Crystal & Space group & Functional & Computed bandgap energy [eV] \\
\hline
ZrTaC2 & P4/mmm & optB88-vdW & 0.0 \\